Calculated properties

- Ni–La pair (neutral atoms, isolated), energies in the center-of-mass system, classical scattering by the repulsive branch of the lowest state identified: scalar-relativistic PBE0 (remark: not checked against measurements) momentum-transfer cross section at 100 eV 4.06 Å², momentum-transfer cross section at 300 eV 2.69 Å², momentum-transfer cross section at 1000 eV 1.55 Å², momentum-transfer cross section at 3000 eV 0.829 Å²
- Cr–Zn pair (neutral atoms, isolated), energies in the center-of-mass system, classical scattering by the repulsive branch of the lowest state identified: scalar-relativistic MP2 (remark: not checked against measurements; less sure, as one determinant describes the pair poorly) momentum-transfer cross section at 100 eV 3.49 Å², momentum-transfer cross section at 300 eV 2.07 Å², momentum-transfer cross section at 1000 eV 1.07 Å², momentum-transfer cross section at 3000 eV 0.562 Å²
- Ar–Hf pair (neutral atoms, isolated), energies in the center-of-mass system, classical scattering by the repulsive branch of the lowest state identified: scalar-relativistic r²SCAN (remark: not checked against measurements) momentum-transfer cross section at 100 eV 4.31 Å², momentum-transfer cross section at 300 eV 2.60 Å², momentum-transfer cross section at 1000 eV 1.37 Å², momentum-transfer cross section at 3000 eV 0.712 Å²
- Co–Os pair (neutral atoms, isolated), energies in the center-of-mass system, classical scattering by the repulsive branch of the lowest state identified: scalar-relativistic LDA (remark: not checked against measurements) momentum-transfer cross section at 100 eV 3.91 Å², momentum-transfer cross section at 300 eV 2.64 Å², momentum-transfer cross section at 1000 eV 1.56 Å², momentum-transfer cross section at 3000 eV 0.880 Å²
- Br–Tc pair (neutral atoms, isolated), energies in the center-of-mass system, classical scattering by the repulsive branch of the lowest state identified: scalar-relativistic r²SCAN (remark: not checked against measurements) momentum-transfer cross section at 100 eV 4.63 Å², momentum-transfer cross section at 300 eV 2.95 Å², momentum-transfer cross section at 1000 eV 1.59 Å², momentum-transfer cross section at 3000 eV 0.836 Å²
- an isolated pair of neutral Ga and Y atoms, lowest electronic state found, classical scattering by the repulsive part of the potential, by centre-of-mass energy: scalar-relativistic PBE0 (remark: not checked against measurements) momentum-transfer cross section at 100 eV 4.28 Å², momentum-transfer cross section at 300 eV 2.60 Å², momentum-transfer cross section at 1000 eV 1.42 Å², momentum-transfer cross section at 3000 eV 0.752 Å²
- Kr–Bi pair (neutral atoms, isolated), energies in the center-of-mass system, classical scattering by the repulsive branch of the lowest state identified: scalar-relativistic ωB97M-V (remark: not checked against measurements) momentum-transfer cross section at 100 eV 5.78 Å², momentum-transfer cross section at 300 eV 3.60 Å², momentum-transfer cross section at 1000 eV 2.02 Å², momentum-transfer cross section at 3000 eV 1.10 Å²
- an isolated pair of neutral Ti and As atoms, lowest electronic state found, classical scattering by the repulsive part of the potential, by centre-of-mass energy: scalar-relativistic r²SCAN (remark: not checked against measurements) momentum-transfer cross section at 100 eV 3.79 Å², momentum-transfer cross section at 300 eV 2.30 Å², momentum-transfer cross section at 1000 eV 1.15 Å², momentum-transfer cross section at 3000 eV 0.576 Å²
- S–W pair (neutral atoms, isolated), energies in the center-of-mass system, classical scattering by the repulsive branch of the lowest state identified: scalar-relativistic r²SCAN (remark: not checked against measurements) momentum-transfer cross section at 100 eV 4.03 Å², momentum-transfer cross section at 300 eV 2.51 Å², momentum-transfer cross section at 1000 eV 1.33 Å², momentum-transfer cross section at 3000 eV 0.683 Å²
- F–Cl pair (neutral atoms, isolated), energies in the center-of-mass system, classical scattering by the repulsive branch of the lowest state identified: scalar-relativistic LDA (remark: not checked against measurements) momentum-transfer cross section at 100 eV 2.04 Å², momentum-transfer cross section at 300 eV 1.23 Å², momentum-transfer cross section at 1000 eV 0.547 Å², momentum-transfer cross section at 3000 eV 0.218 Å²
- Rb–Hf pair (neutral atoms, isolated), energies in the center-of-mass system, classical scattering by the repulsive branch of the lowest state identified: scalar-relativistic ωB97M-V (remark: not checked against measurements) momentum-transfer cross section at 100 eV 5.18 Å², momentum-transfer cross section at 300 eV 3.23 Å², momentum-transfer cross section at 1000 eV 1.79 Å², momentum-transfer cross section at 3000 eV 0.995 Å²
- P–Ge pair (neutral atoms, isolated), energies in the center-of-mass system, classical scattering by the repulsive branch of the lowest state identified: scalar-relativistic LDA (remark: not checked against measurements) momentum-transfer cross section at 100 eV 3.21 Å², momentum-transfer cross section at 300 eV 1.88 Å², momentum-transfer cross section at 1000 eV 0.970 Å², momentum-transfer cross section at 3000 eV 0.454 Å²
- Br–Os pair (neutral atoms, isolated), energies in the center-of-mass system, classical scattering by the repulsive branch of the lowest state identified: scalar-relativistic Hartree-Fock (remark: not checked against measurements) momentum-transfer cross section at 100 eV 4.96 Å², momentum-transfer cross section at 300 eV 3.21 Å², momentum-transfer cross section at 1000 eV 1.80 Å², momentum-transfer cross section at 3000 eV 0.998 Å²
- Ge–Br pair (neutral atoms, isolated), energies in the center-of-mass system, classical scattering by the repulsive branch of the lowest state identified: scalar-relativistic Hartree-Fock (remark: not checked against measurements) momentum-transfer cross section at 100 eV 4.15 Å², momentum-transfer cross section at 300 eV 2.51 Å², momentum-transfer cross section at 1000 eV 1.39 Å², momentum-transfer cross section at 3000 eV 0.724 Å²
- As–Sr pair (neutral atoms, isolated), energies in the center-of-mass system, classical scattering by the repulsive branch of the lowest state identified: scalar-relativistic LDA (remark: not checked against measurements) momentum-transfer cross section at 100 eV 4.52 Å², momentum-transfer cross section at 300 eV 2.74 Å², momentum-transfer cross section at 1000 eV 1.45 Å², momentum-transfer cross section at 3000 eV 0.768 Å²
- Br–Zr pair (neutral atoms, isolated), energies in the center-of-mass system, classical scattering by the repulsive branch of the lowest state identified: scalar-relativistic ωB97M-V (remark: not checked against measurements) momentum-transfer cross section at 100 eV 4.86 Å², momentum-transfer cross section at 300 eV 2.96 Å², momentum-transfer cross section at 1000 eV 1.54 Å², momentum-transfer cross section at 3000 eV 0.815 Å²